Relaxed structures from a DFT study of interstitial H near the interface of SiO2 on Si0.5Ge0.5(001) strained to Si

They can include metastable forms and reference structures, such as a clean host or a free molecule. Learned potentials proposed many of the starting structures, and made any amorphous part.

A periodic cell (Ge44H7O69Si89, charge -1), relaxed in r2SCAN:
209
Lattice="10.8886 0 0 0 10.8886 0 0.5626 0.159 30.5215" pbc="T T T"
O 2.867 8.172 0.152
O 8.414 2.652 0.278
Si 4.425 4.185 0.585
Si 1.692 7.09 0.577
Si 3.945 9.324 0.635
Si 1.32 1.203 0.7
Si 7.502 7.316 0.749
Si 7.295 1.549 0.753
Si 9.473 3.789 0.824
Si 9.139 9.066 0.758
Si 2.822 5.408 1.851
Ge 5.635 8.221 1.935
Ge 5.723 2.813 2.023
Si 8.32 5.481 1.997
Ge 0.145 8.22 1.978
Si 2.819 10.872 2.017
Si 8.284 10.812 2.103
Ge 0.129 2.632 2.161
Ge 4.233 1.397 3.349
Ge 4.211 6.77 3.304
Si 1.557 4.083 3.378
Ge 9.718 6.778 3.432
Si 1.494 9.548 3.439
Ge 9.634 1.263 3.539
Si 7.023 4.153 3.467
Si 6.89 9.548 3.477
Si 2.885 8.176 4.747
Si 2.903 2.769 4.784
Si 8.332 2.76 4.844
Ge 0.187 5.386 4.845
Ge 5.562 5.435 4.826
Si 8.316 8.189 4.793
Ge 0.147 10.812 4.928
Ge 5.542 10.898 4.861
Ge 1.556 1.387 6.219
Ge 6.973 1.393 6.241
Si 4.203 4.088 6.237
Ge 1.575 6.813 6.213
Ge 6.979 6.825 6.221
Si 4.163 9.517 6.217
Si 9.672 4.065 6.252
Si 9.617 9.487 6.273
Si 2.876 5.425 7.644
Si 8.308 5.41 7.615
Ge 0.157 8.171 7.64
Ge 5.584 8.219 7.632
Si 2.845 10.859 7.625
Si 8.295 10.868 7.645
Ge 0.168 2.746 7.665
Ge 5.596 2.776 7.653
Ge 4.187 1.365 9.014
Ge 9.653 6.771 9.031
Si 1.516 9.534 9.047
Ge 9.64 1.354 9.067
Si 1.552 4.087 9.057
Si 6.991 4.101 9.059
Ge 4.209 6.816 9.06
Si 6.953 9.554 9.055
Si 2.894 2.753 10.448
Si 8.305 8.177 10.396
Si 8.312 2.763 10.473
Ge 5.609 5.427 10.473
Ge 11.037 5.39 10.457
Si 2.859 8.216 10.455
Ge 11.03 10.848 10.48
Ge 5.556 10.9 10.45
Si 9.6 9.489 11.821
Ge 1.565 1.368 11.857
Ge 6.917 1.415 11.877
Si 4.225 4.083 11.871
Si 9.666 4.076 11.889
Ge 1.541 6.789 11.85
Ge 7.01 6.825 11.873
Si 4.172 9.582 11.86
Ge 10.959 8.124 13.218
Ge 5.589 8.258 13.205
Si 8.225 10.819 13.175
Ge 11.074 2.739 13.271
Si 2.91 5.421 13.261
Si 8.345 5.428 13.294
Si 2.867 10.9 13.328
Ge 5.566 2.809 13.378
Ge 9.608 1.26 14.509
Ge 4.267 6.862 14.626
Si 1.456 9.456 14.56
Si 1.591 4.087 14.667
Si 6.92 9.556 14.673
Ge 4.173 1.413 14.827
Si 7.023 4.163 14.753
Ge 9.642 6.788 14.775
Si 10.934 10.731 15.872
Si 8.383 2.673 15.975
Si 2.801 8.18 15.969
Ge 11.128 5.391 16.114
Ge 5.813 5.727 16.125
Si 8.264 8.252 16.088
Si 3.017 3.002 16.235
Ge 5.623 10.907 16.177
O 1.079 0.892 16.591
Si 10.088 3.605 17.273
Si 3.974 9.629 17.347
Si 7.32 1.183 17.428
Si 4.231 4.614 17.363
Si 1.83 6.598 17.408
Si 9.44 9.764 17.383
O 2.301 2.652 17.727
Si 0.81 1.99 17.755
Ge 6.933 7.211 17.775
O 3.068 5.648 17.916
O 8.414 10.944 17.921
H 3.056 10.585 18.025
O 5.021 3.985 18.638
H 9.652 4.002 18.621
O 6.822 2.034 18.729
O 1.12 7.233 18.728
O 10.006 8.981 18.709
Si 5.327 8.591 18.885
O 11.238 1.176 19.076
Si 6.341 3.436 19.387
O 7.56 4.514 19.391
O 9.602 6.433 19.45
Si 10.645 7.687 19.465
Si 8.015 6.067 19.645
O 5.939 9.88 19.719
O 4.712 7.573 20.018
Si 10.964 1.214 20.675
O 5.897 3.163 20.894
O 9.374 1.182 21.042
O 11.039 8.136 20.964
O 0.747 2.582 21.175
O 7.73 6.394 21.213
Si 5.651 10.443 21.222
O 4.692 0.848 21.276
O 0.725 10.75 21.306
O 3.318 3.017 21.55
Si 4.528 7.716 21.631
Si 4.778 2.392 21.766
O 7.061 10.893 21.834
O 1.606 4.969 21.913
O 3.014 7.289 21.99
O 4.892 9.252 22.025
Si 10.934 9.418 21.953
Si 1.827 3.355 22.092
Si 8.607 0.261 22.159
O 9.356 9.715 22.174
O 5.505 6.735 22.436
Si 7.016 6.225 22.675
Si 2.348 6.077 22.837
O 6.988 4.676 23.154
O 5.319 2.555 23.279
O 0.747 9.114 23.361
O 8.72 0.968 23.591
O 1.562 2.816 23.584
O 3.51 5.259 23.609
O 7.699 7.153 23.797
O 1.378 6.669 23.964
Si 6.258 3.59 24.121
H 1.924 3.27 24.354
Si 0.65 7.991 24.533
O 10.035 7.583 24.83
O 7.338 2.731 24.943
Si 8.09 1.303 25.042
O 5.322 4.356 25.185
Si 3.911 5.125 25.167
Si 8.495 7.34 25.217
O 7.011 0.147 25.451
O 2.707 4.232 25.802
O 4.069 6.583 25.826
O 1.364 8.549 25.854
O 8.058 8.715 25.976
O 9.323 1.42 26.069
H 10.149 4.904 26.209
O 8.235 6.09 26.162
O 5.483 8.836 26.179
Si 6.854 9.7 26.373
H 2.816 10.55 26.37
O 0.742 2.671 26.723
Si 4.633 7.649 26.915
Si 2.187 9.372 26.979
Si 1.993 3.603 27.123
Si 10.136 2.213 27.237
Si 9.117 5.137 27.296
O 3.34 8.38 27.578
O 3.119 2.68 27.836
O 9.292 3.466 27.761
O 5.314 4.183 27.909
O 6.892 10.227 27.913
O 5.537 6.834 27.984
O 1.616 4.83 28.088
O 1.181 9.865 28.149
O 5.357 1.488 28.278
O 7.729 5.233 28.345
O 10.136 6.091 28.281
O 10.402 1.077 28.386
Si 4.569 2.882 28.51
Si 6.177 5.431 28.548
Si 6.153 0.276 28.998
Si 0.554 5.586 29.047
Si 11.06 10.687 29.105
O 9.937 9.67 29.704
O 1.415 6.765 29.782
H 7.784 7.236 29.839
O 5.111 10.243 29.842
O 7.253 0.939 29.974
O 4.407 3.18 30.105
H 2.455 2.209 30.178
O 10.997 4.507 30.175
O 5.817 5.399 30.168
O 0.942 0.263 30.457

A periodic cell (Ge44H7O69Si89, charge -1), relaxed in r2SCAN:
209
Lattice="10.8886 0 0 0 10.8886 0 0.5626 0.159 30.5215" pbc="T T T"
O 2.839 8.134 0.132
O 8.383 2.64 0.27
Si 1.655 7.041 0.524
Si 4.379 4.144 0.631
Si 3.912 9.291 0.619
Si 1.306 1.193 0.704
Si 7.286 1.524 0.779
Si 9.451 3.763 0.842
Si 7.482 7.322 0.781
Si 9.121 9.062 0.787
Si 2.768 5.378 1.857
Ge 5.6 8.207 1.946
Ge 5.708 2.787 2.044
Si 8.297 5.464 2.002
Ge 0.135 8.185 1.958
Si 2.803 10.849 2.01
Si 8.271 10.8 2.139
Ge 0.093 2.593 2.179
Ge 4.18 6.74 3.3
Ge 4.214 1.368 3.356
Si 1.521 4.054 3.388
Ge 9.703 6.76 3.43
Si 1.479 9.519 3.426
Si 7.009 4.136 3.478
Si 6.86 9.531 3.49
Ge 9.617 1.237 3.576
Si 2.869 8.155 4.745
Si 2.884 2.748 4.785
Ge 5.542 5.417 4.827
Si 8.3 8.171 4.792
Si 8.316 2.746 4.86
Ge 0.164 5.369 4.851
Ge 0.143 10.778 4.935
Ge 5.523 10.883 4.876
Ge 1.545 1.365 6.222
Si 4.187 4.069 6.237
Ge 1.56 6.796 6.213
Ge 6.964 6.807 6.22
Si 4.147 9.495 6.221
Ge 6.957 1.379 6.252
Si 9.658 4.051 6.263
Si 9.603 9.464 6.276
Si 2.865 5.411 7.643
Si 8.296 5.398 7.621
Ge 0.146 8.154 7.643
Ge 5.575 8.204 7.633
Si 2.836 10.843 7.63
Si 8.286 10.854 7.646
Ge 0.159 2.73 7.665
Ge 5.582 2.765 7.658
Ge 4.178 1.351 9.016
Ge 9.645 6.758 9.034
Si 1.506 9.52 9.047
Ge 9.632 1.341 9.066
Si 1.544 4.073 9.056
Si 6.982 4.089 9.062
Ge 4.202 6.801 9.059
Si 6.946 9.541 9.056
Si 2.889 2.743 10.448
Si 8.302 8.168 10.397
Ge 5.553 10.891 10.449
Si 8.307 2.753 10.473
Ge 5.605 5.418 10.473
Ge 11.034 5.38 10.456
Si 2.856 8.207 10.451
Ge 11.025 10.841 10.478
Ge 1.541 6.782 11.846
Si 9.597 9.484 11.819
Ge 1.563 1.357 11.855
Ge 6.913 1.405 11.877
Si 4.223 4.074 11.868
Si 9.664 4.067 11.886
Ge 7.008 6.818 11.87
Si 4.171 9.573 11.858
Ge 10.967 8.128 13.211
Ge 5.593 8.255 13.202
Si 8.221 10.81 13.175
Ge 11.075 2.732 13.264
Si 2.918 5.421 13.254
Si 8.346 5.423 13.287
Si 2.871 10.894 13.325
Ge 5.564 2.802 13.377
Ge 9.607 1.255 14.499
Si 1.6 4.085 14.649
Ge 4.278 6.86 14.627
Si 1.468 9.452 14.562
Si 7.021 4.161 14.744
Si 6.918 9.55 14.679
Ge 4.176 1.402 14.829
Ge 9.645 6.795 14.756
Si 10.943 10.736 15.86
Si 8.381 2.673 15.959
Si 2.823 8.184 15.974
Ge 11.142 5.408 16.076
Ge 5.832 5.733 16.128
Si 8.274 8.249 16.085
Si 3.03 3.008 16.218
Ge 5.624 10.901 16.19
O 1.085 0.913 16.56
Si 10.084 3.64 17.226
Si 7.33 1.184 17.426
Si 4.251 4.612 17.355
Si 1.847 6.589 17.386
Si 3.993 9.612 17.383
Si 9.453 9.768 17.368
Si 0.799 2.033 17.7
O 2.3 2.673 17.707
Ge 6.965 7.204 17.793
O 3.082 5.641 17.905
O 8.423 10.942 17.911
H 3.065 10.567 18.051
O 5.046 3.984 18.627
H 9.661 4.034 18.581
O 6.846 2.035 18.731
O 1.127 7.216 18.7
O 10.019 8.976 18.687
Si 5.372 8.585 18.922
O 11.171 1.246 19.012
Si 6.36 3.435 19.388
O 7.582 4.51 19.412
O 9.623 6.447 19.499
Si 10.671 7.695 19.451
Si 8.04 6.059 19.685
O 5.985 9.884 19.741
O 4.812 7.559 20.078
Si 10.943 1.304 20.613
O 5.894 3.157 20.889
O 11.129 8.191 20.916
O 9.37 1.247 21.04
O 0.707 2.688 21.095
Si 5.695 10.459 21.241
O 0.761 10.851 21.194
O 4.704 0.842 21.266
O 7.756 6.352 21.262
O 3.285 3.026 21.433
Si 4.734 2.4 21.72
Si 4.609 7.72 21.69
O 1.626 5.034 21.875
Si 11.026 9.506 21.858
O 7.099 10.929 21.863
Si 1.819 3.414 22.014
O 3.081 7.323 22.021
O 4.97 9.261 22.065
O 9.438 9.752 22.096
Si 8.658 0.281 22.152
O 5.569 6.747 22.534
Si 7.064 6.163 22.735
Si 2.34 6.132 22.832
O 6.993 4.599 23.166
O 0.941 9.263 23.225
O 5.173 2.6 23.255
O 1.559 2.852 23.5
O 8.825 0.92 23.613
O 3.465 5.29 23.632
O 1.31 6.763 23.896
O 7.797 7.011 23.89
Si 6.203 3.53 24.108
H 1.964 3.254 24.277
Si 0.717 8.181 24.412
O 10.035 8.053 24.633
O 7.194 2.524 24.859
Si 8.12 1.222 25.038
O 5.324 4.357 25.181
Si 3.91 5.123 25.172
Si 8.717 7.327 25.211
O 7.189 10.838 25.458
O 1.453 8.675 25.742
O 2.727 4.207 25.802
O 4.053 6.574 25.849
O 9.089 6.022 26.019
O 9.304 1.512 26.089
O 8.003 8.428 26.176
O 5.465 8.824 26.208
Si 6.901 9.568 26.433
H 2.826 10.653 26.492
O 0.857 2.539 26.645
H 7.886 4.2 26.566
Si 4.579 7.66 26.932
Si 2.179 9.429 26.975
Si 2.053 3.522 27.113
Si 10.242 2.196 27.222
Si 8.856 5.018 27.366
O 3.292 8.402 27.573
O 3.206 2.63 27.813
O 9.678 3.568 27.8
O 6.916 10.163 27.949
O 5.368 4.183 27.962
O 1.612 4.701 28.104
O 5.423 6.856 28.054
O 1.105 9.808 28.123
O 10.114 5.949 28.225
O 5.442 1.476 28.284
O 10.415 1.057 28.375
Si 4.631 2.855 28.525
O 7.672 5.504 28.468
Si 6.093 5.49 28.637
Si 6.172 0.228 29.016
Si 11.406 5.489 29.016
Si 11.044 10.66 29.109
O 1.399 6.697 29.726
O 9.904 9.683 29.733
O 5.084 10.22 29.83
H 7.762 7.283 29.87
O 7.261 0.866 30.021
O 4.428 3.134 30.117
H 2.43 2.234 30.203
O 11.015 4.484 30.236
O 5.735 5.415 30.242
O 0.973 0.235 30.43

A periodic cell (Ge44H7O69Si89, charge -1), relaxed in r2SCAN:
209
Lattice="10.8886 0 0 0 10.8886 0 0.5626 0.159 30.5215" pbc="T T T"
O 2.883 8.198 0.141
O 8.399 2.688 0.239
Si 1.343 1.272 0.627
Si 4.499 4.175 0.583
Si 1.693 7.144 0.591
Si 3.965 9.353 0.611
Si 7.327 1.546 0.756
Si 9.46 3.82 0.8
Si 7.54 7.394 0.766
Si 9.186 9.141 0.754
Si 2.849 5.423 1.802
Ge 5.65 8.267 1.935
Si 2.818 0.024 1.969
Ge 5.757 2.811 2.041
Si 8.331 5.522 1.985
Ge 0.172 8.278 1.999
Ge 0.14 2.666 2.118
Si 8.326 10.852 2.131
Ge 4.233 1.412 3.335
Si 1.572 4.114 3.342
Ge 4.225 6.793 3.278
Ge 9.731 6.817 3.423
Si 1.523 9.603 3.437
Ge 9.668 1.315 3.542
Si 7.044 4.186 3.464
Si 6.905 9.586 3.479
Si 2.903 8.205 4.729
Si 2.906 2.797 4.762
Si 8.353 2.798 4.843
Ge 0.204 5.415 4.822
Ge 5.57 5.462 4.812
Si 8.324 8.218 4.789
Ge 5.545 0.038 4.856
Ge 0.171 10.854 4.929
Ge 1.572 1.424 6.22
Ge 6.982 1.425 6.227
Si 4.206 4.114 6.219
Si 9.691 4.1 6.246
Ge 1.586 6.844 6.194
Ge 6.986 6.85 6.212
Si 4.175 9.538 6.211
Si 9.628 9.519 6.259
Ge 5.598 2.801 7.638
Si 2.88 5.45 7.628
Si 8.316 5.436 7.607
Ge 0.162 8.195 7.624
Ge 5.591 8.239 7.628
Si 2.855 10.883 7.618
Si 8.299 10.893 7.631
Ge 0.175 2.774 7.661
Ge 4.194 1.389 9.006
Si 1.557 4.115 9.049
Si 6.993 4.122 9.045
Ge 4.21 6.836 9.05
Ge 9.657 6.799 9.021
Si 1.518 9.556 9.034
Si 6.959 9.577 9.046
Ge 9.641 1.377 9.055
Si 2.893 2.772 10.438
Ge 11.035 5.412 10.448
Si 2.855 8.234 10.442
Si 8.306 8.198 10.39
Ge 5.558 10.918 10.442
Si 8.305 2.778 10.463
Ge 5.607 5.442 10.46
Ge 11.027 10.867 10.466
Ge 1.561 1.384 11.844
Ge 1.537 6.81 11.844
Si 9.599 9.51 11.814
Si 4.167 9.6 11.846
Ge 6.915 1.427 11.875
Si 4.222 4.099 11.86
Si 9.659 4.093 11.872
Ge 7.005 6.841 11.859
Si 2.904 5.437 13.249
Ge 10.956 8.147 13.214
Ge 5.577 8.269 13.189
Si 8.221 10.829 13.177
Ge 11.06 2.749 13.252
Si 8.334 5.437 13.277
Si 2.859 10.912 13.316
Ge 5.55 2.815 13.37
Ge 9.604 1.273 14.51
Si 1.578 4.095 14.642
Ge 4.253 6.882 14.619
Si 1.454 9.476 14.563
Si 7.008 4.169 14.733
Si 6.905 9.557 14.665
Ge 4.156 1.415 14.825
Ge 9.628 6.803 14.752
Si 10.916 10.732 15.877
Si 8.357 2.681 15.964
Si 2.794 8.197 15.979
Ge 11.117 5.408 16.075
Ge 5.792 5.725 16.103
Si 8.232 8.235 16.08
Si 2.981 3.003 16.222
Ge 5.605 10.901 16.171
O 1.041 0.868 16.655
Si 10.061 3.639 17.233
Si 4.205 4.612 17.332
Si 7.302 1.175 17.414
Si 1.809 6.598 17.392
Si 3.981 9.622 17.376
Si 9.41 9.745 17.362
O 2.257 2.674 17.716
Si 0.759 2.025 17.757
Ge 6.916 7.174 17.774
O 3.05 5.65 17.895
O 8.4 10.937 17.9
H 3.065 10.585 18.051
O 5.004 3.969 18.59
H 9.641 4.055 18.581
O 6.787 2 18.721
O 1.078 7.201 18.714
O 9.976 8.958 18.686
Si 5.331 8.552 18.908
O 11.132 1.294 19.104
Si 6.301 3.405 19.366
O 7.537 4.463 19.377
O 9.561 6.42 19.479
Si 10.61 7.67 19.455
Si 7.982 6.014 19.656
O 5.983 9.809 19.758
O 4.71 7.525 20.031
Si 10.836 1.249 20.696
O 5.805 3.144 20.858
O 11.022 8.139 20.94
O 9.257 1.161 21.092
O 4.649 0.802 21.175
O 7.673 6.279 21.231
Si 5.616 10.402 21.235
O 0.648 10.776 21.242
O 0.56 2.604 21.295
O 3.19 2.946 21.398
Si 4.49 7.679 21.642
Si 4.657 2.345 21.672
Si 10.911 9.434 21.911
O 6.991 10.851 21.933
O 1.531 4.915 21.975
O 2.977 7.223 21.968
O 4.807 9.23 22.017
Si 1.773 3.302 22.103
Si 8.549 0.214 22.232
O 9.329 9.68 22.174
O 5.49 6.748 22.483
Si 6.957 6.115 22.692
Si 2.288 6.048 22.854
O 5.099 2.508 23.205
O 6.834 4.574 23.171
O 0.815 9.176 23.282
O 1.843 2.737 23.609
O 3.456 5.262 23.633
O 8.716 0.864 23.688
O 7.741 6.966 23.817
O 1.289 6.695 23.933
Si 6.072 3.458 24.092
H 1.071 2.617 24.177
Si 0.674 8.086 24.474
O 10.011 7.852 24.759
O 7.099 2.51 24.854
Si 7.913 1.132 25.093
O 5.181 4.205 25.207
Si 3.842 5.097 25.187
Si 8.588 7.248 25.173
O 6.913 10.741 25.329
H 10.795 2.012 25.484
O 4.176 6.552 25.791
O 1.426 8.601 25.785
O 2.605 4.431 25.954
O 8.773 5.85 25.958
O 7.897 8.368 26.115
O 5.369 8.821 26.294
O 8.841 1.266 26.358
Si 6.816 9.538 26.404
H 2.938 10.475 26.53
Si 10.229 2.156 26.876
Si 4.59 7.572 26.963
Si 2.204 9.304 27.022
O 9.328 3.555 27.218
O 0.818 2.944 27.32
Si 2.173 3.714 27.339
Si 9.137 5.13 27.372
O 3.248 8.195 27.628
O 3.397 2.733 27.744
O 5.665 4.122 27.931
O 6.977 10.123 27.917
O 10.475 5.9 27.958
O 5.546 6.789 28.025
O 10.455 1.02 28.119
O 5.542 1.445 28.237
O 1.159 9.754 28.163
O 7.877 5.462 28.368
Si 4.809 2.858 28.473
O 2.071 4.913 28.451
Si 6.284 5.461 28.603
Si 6.264 0.209 28.981
Si 11.06 10.737 28.995
Si 0.729 5.572 29.061
O 9.942 9.772 29.712
O 5.155 10.229 29.807
O 1.29 6.875 29.86
H 7.811 7.353 29.853
O 7.329 0.855 30.011
O 4.582 3.163 30.061
O 10.903 4.561 30.101
H 2.556 2.336 30.199
O 5.957 5.394 30.212
O 0.976 0.397 30.307

A periodic cell (Ge44H7O69Si89, charge +1), relaxed in r2SCAN:
209
Lattice="10.8886 0 0 0 10.8886 0 0.5626 0.159 30.5215" pbc="T T T"
O 2.86 8.16 0.125
O 8.37 2.664 0.249
Si 4.406 4.137 0.645
Si 1.69 7.09 0.602
Si 3.934 9.319 0.625
Si 1.324 1.257 0.709
Si 7.285 1.538 0.787
Si 9.434 3.784 0.843
Si 7.501 7.355 0.769
Si 9.144 9.102 0.76
Si 2.801 5.392 1.868
Ge 5.618 8.234 1.947
Si 8.309 5.498 2.002
Ge 0.141 8.232 1.979
Si 2.811 10.881 1.999
Ge 5.72 2.792 2.066
Si 8.286 10.819 2.131
Ge 0.103 2.642 2.174
Ge 4.204 6.766 3.309
Ge 4.212 1.384 3.369
Si 1.532 4.087 3.399
Ge 9.71 6.791 3.437
Si 1.492 9.56 3.436
Si 7.02 4.163 3.481
Si 6.876 9.555 3.492
Ge 9.623 1.272 3.565
Si 2.875 8.177 4.746
Si 2.884 2.767 4.795
Ge 5.554 5.438 4.838
Si 8.302 8.193 4.801
Si 8.32 2.767 4.862
Ge 0.171 5.398 4.859
Ge 0.147 10.815 4.935
Ge 5.53 10.899 4.88
Ge 1.548 1.386 6.233
Si 4.191 4.086 6.241
Ge 1.567 6.821 6.22
Ge 6.972 6.826 6.229
Si 4.153 9.51 6.225
Ge 6.961 1.398 6.254
Si 9.663 4.069 6.265
Si 9.61 9.488 6.275
Si 2.867 5.425 7.646
Si 8.298 5.41 7.625
Ge 0.146 8.173 7.647
Ge 5.574 8.214 7.639
Si 2.837 10.855 7.632
Si 8.287 10.868 7.648
Ge 0.158 2.745 7.672
Ge 5.581 2.776 7.663
Ge 4.178 1.36 9.02
Ge 9.646 6.769 9.035
Ge 9.631 1.351 9.071
Si 1.545 4.085 9.058
Si 6.981 4.099 9.065
Ge 4.202 6.811 9.065
Si 1.507 9.533 9.053
Si 6.945 9.551 9.056
Si 2.883 2.747 10.45
Si 8.295 8.172 10.397
Si 8.303 2.758 10.475
Ge 5.599 5.421 10.478
Ge 11.029 5.385 10.457
Si 2.852 8.212 10.455
Ge 11.021 10.847 10.484
Ge 5.548 10.893 10.451
Ge 1.537 6.782 11.845
Si 9.59 9.483 11.82
Ge 1.556 1.364 11.861
Ge 6.911 1.405 11.874
Si 4.216 4.073 11.871
Si 9.66 4.07 11.888
Ge 7.003 6.819 11.873
Si 4.165 9.576 11.861
Ge 10.953 8.115 13.207
Ge 5.581 8.249 13.204
Si 8.214 10.809 13.175
Ge 11.065 2.735 13.274
Si 2.902 5.415 13.257
Si 8.338 5.419 13.29
Si 2.859 10.892 13.326
Ge 5.558 2.793 13.372
Ge 9.597 1.25 14.506
Ge 4.261 6.852 14.624
Si 1.448 9.443 14.551
Si 1.586 4.086 14.666
Si 7.017 4.144 14.74
Si 6.908 9.546 14.673
Ge 4.168 1.4 14.825
Ge 9.643 6.78 14.764
Si 10.931 10.722 15.859
Si 8.367 2.658 15.972
Si 2.786 8.165 15.963
Ge 11.122 5.391 16.115
Ge 5.808 5.699 16.112
Si 8.272 8.247 16.074
Si 3.024 3.002 16.221
Ge 5.61 10.889 16.183
O 1.09 0.886 16.558
Si 10.076 3.599 17.255
Si 3.965 9.594 17.349
Si 7.308 1.166 17.427
Si 4.226 4.609 17.366
Si 1.825 6.591 17.414
Si 9.436 9.762 17.374
Si 0.814 1.996 17.704
O 2.304 2.651 17.715
Ge 6.951 7.17 17.745
O 3.067 5.644 17.928
O 8.409 10.935 17.931
H 3.065 10.53 18.081
H 9.655 3.969 18.62
O 6.802 2.004 18.744
O 5.005 3.98 18.66
O 1.129 7.233 18.748
O 9.992 8.973 18.712
Si 5.335 8.517 18.849
O 0.366 1.177 19.034
Si 6.322 3.408 19.386
O 7.546 4.478 19.444
O 9.612 6.409 19.452
Si 10.637 7.678 19.45
Si 8.027 6.033 19.621
O 5.941 9.812 19.696
O 4.769 7.495 20.023
Si 10.977 1.211 20.611
O 5.859 3.113 20.904
O 9.38 1.176 20.977
O 10.985 8.138 20.971
O 0.735 2.569 21.171
O 7.782 6.35 21.226
Si 5.667 10.362 21.187
O 4.686 0.754 21.288
O 0.737 10.755 21.26
Si 4.583 7.643 21.622
O 3.308 2.924 21.682
Si 4.771 2.293 21.752
O 7.078 10.844 21.786
O 1.631 4.939 21.904
Si 10.961 9.437 21.928
O 3.06 7.253 22
O 4.972 9.165 22.042
Si 8.606 0.282 22.081
Si 1.795 3.323 22.11
O 9.411 9.79 22.295
O 5.538 6.639 22.46
Si 7.056 6.146 22.649
Si 2.36 6.053 22.818
O 7.053 4.57 23.15
O 5.384 2.423 23.285
O 0.845 9.129 23.307
O 8.59 1.135 23.479
O 1.44 2.85 23.615
O 3.513 5.228 23.617
O 7.725 6.987 23.86
Si 6.187 3.57 24.046
O 1.382 6.651 23.951
H 1.886 3.263 24.362
Si 0.709 8.023 24.471
O 10.057 7.7 24.762
Si 8.171 1.134 25.002
O 7.248 2.643 25.111
O 5.347 4.347 25.165
Si 3.918 5.137 25.164
Si 8.607 7.214 25.197
O 7.222 10.803 25.429
O 2.758 4.23 25.835
O 4.084 6.584 25.828
O 1.386 8.565 25.815
O 9.399 1.437 25.97
H 7.393 3.098 25.961
O 8.69 5.795 26.004
O 8.001 8.376 26.163
O 5.469 8.832 26.224
H 2.834 10.574 26.347
Si 6.912 9.537 26.449
O 0.788 2.727 26.718
Si 4.574 7.665 26.937
Si 2.16 9.419 26.95
Si 10.194 2.234 27.156
Si 2.097 3.574 27.16
O 9.28 3.573 27.39
Si 9.006 5.194 27.482
O 3.282 8.399 27.574
O 3.21 2.61 27.81
O 5.4 4.142 27.908
O 6.97 10.18 27.929
O 5.458 6.831 28.015
O 1.1 9.956 28.049
O 10.282 5.984 28.095
O 5.467 1.459 28.227
O 1.734 4.766 28.169
O 10.337 1.166 28.354
O 7.669 5.378 28.359
Si 4.647 2.823 28.522
Si 6.077 5.457 28.621
Si 6.196 0.227 29.015
Si 0.627 5.53 29.069
Si 11.031 10.757 29.084
O 9.924 9.744 29.694
O 1.392 6.745 29.795
O 5.108 10.212 29.797
H 7.766 7.298 29.855
O 7.273 0.907 29.99
O 4.476 3.132 30.094
O 10.87 4.468 30.082
H 2.463 2.318 30.233
O 5.78 5.384 30.209
O 0.97 0.363 30.364
